Computed values

## RbC2N2I3 in #59, Te replacing I (TeI) (1-fold site), 1 in 12
HSE06 results
substitution energy E_sub: 1.0 eV

## GeSi4C2 in #8, As replacing Si (AsSi) (site 5 of 8), 1 in 24
HSE06 results
substitution energy E_sub: 0.0 eV

## CrRh3 in Pm-3m, Cd substituting for Cr, 1 in 8
HSE06 results
remark: doubtful
substitution energy E_sub: 0.8 eV

## 6R-TaS2 in R3m, Au substituting for Ta (site 1 of 2), 1 in 8
r²SCAN results
remark: doubtful: it includes the strain energy of another functional's geometry
substitution energy E_sub: 4.7 eV

## SrCaAg3 in #63, Cd replacing Ca (CdCa), 1 in 6
r²SCAN results
substitution energy E_sub: 0.5 eV

## Rb3K2CuSb2 in #166, Ra replacing Rb (RaRb) (next to 3 Cu, 4 K, 4 Rb and 3 Sb), 1 in 12
r²SCAN results
remark: doubtful
substitution energy E_sub: 0.6 eV

## hcp Fe in P63/mmc, Rh substituting for Fe, 1 in 36
PBEsol results
remark: doubtful
substitution energy E_sub: 0.3 eV

## PdAu3Ag5Sn3 in P3m1, Cu substituting for Pd, 1 in 4
r²SCAN results
substitution energy E_sub: 0.9 eV

## Au3Sb2 in #72, As replacing Sb (AsSb), 1 in 12
PET-MAD-S 1.6 (machine-learned potential) results
substitution energy E_sub: 0.4 eV

## GaS in R-3m, Ru substituting for Ga, 1 in 14
r2SCAN+D3(BJ) results
substitution energy E_sub: 2.9 eV

## K2HgSiTe4 in #121, Au replacing Hg (AuHg), 1 in 4
r²SCAN results
substitution energy E_sub: 1.0 eV

## CaGa4 in I4/mmm, La substituting for Ca, 1 in 9
r2SCAN+SOC results
remark: doubtful: it includes the strain energy of another functional's geometry
substitution energy E_sub: -0.8 eV

## Fe2Ir9Ni in #123, Mn replacing Ni (MnNi), 1 in 4
PBEsol results
remark: doubtful
substitution energy E_sub: -1.4 eV

## ordered CdSe0.5Te0.5 in #156, Bi replacing Cd (BiCd) (next to 1 Se and 3 Te), 1 in 16
r²SCAN results
substitution energy E_sub: 2.3 eV

## C15 UIr2, Zr replacing U (ZrU), 1 in 8
PBEsol results
substitution energy E_sub: -0.5 eV

## Rb2CaCdF6 in #225, Hg replacing Cd (HgCd), 1 in 4
PBEsol results
substitution energy E_sub: 2.4 eV

## MoPd12Sn3 in #123, Pb replacing Sn (PbSn) (site 1 of 2), 1 in 6
r2SCAN+rVV10 results
substitution energy E_sub: 0.8 eV

## dihafnium sulfide (Hf2S) in #194, Au replacing Hf (AuHf), 1 in 16
r2SCAN+SOC results
substitution energy E_sub: 1.1 eV

## Ga5P2As2Sb in C2, In substituting for Ga (next to 2 As and 2 P), 1 in 15
HSE06 results
remark: doubtful: it includes the strain energy of another functional's geometry
substitution energy E_sub: 0.3 eV

## Zr2Si in I4/mcm, Nb substituting for Si, 1 in 8
HSE06 results
substitution energy E_sub: 4.0 eV

## silicon monotelluride (SiTe) in #166, Al replacing Si (AlSi), 1 in 14
optB86b-vdW results
remark: doubtful: it includes the strain energy of another functional's geometry
substitution energy E_sub: -0.7 eV

## fluorite-type platinum dialuminide in #225, In replacing Pt (InPt), 1 in 16
r2SCAN+SOC results
remark: doubtful
substitution energy E_sub: 3.1 eV

## InAsS4 in I-4, Ga substituting for In, 1 in 5
r²SCAN results
substitution energy E_sub: -0.2 eV

## RhPtGe2 in #31, Co replacing Rh (CoRh), 1 in 8
HSE06 results
substitution energy E_sub: 1.8 eV